First-principles data

r2SCAN predicts that YTiPO (space group P4/nmm) has a crystal density of 4.561 g/cm³, an average nearest-neighbor distance of 2.352 Å, a unit-cell parameter a of 3.976 Å, a c-axis lattice parameter of 8.462 Å and a mean Ti-site bond distance (CN = 4) of 2.453 Å.
rVV10 gives MoO3-II (space group P21/m) (+4.5% biaxial strain in the (001) plane) a min. optical phonon freq. at Γ (imag. as negative) of 97.18 1/cm.